DFT results

compound & space group & case & theory & gap between the layers (at 12.5% tensile strain) [Å] & gap between the layers (at 15% tensile strain) [Å] & gap between the layers (at 17.5% tensile strain) [Å] & gap between the layers (at 20% tensile strain) [Å] \\
\hline
P & Cmce & A17 structure with a shortest and b longest, pulled along [100], remaining stresses zero & r2SCAN+rVV10 & 3.001 & 2.967 & 2.952 & 2.934 \\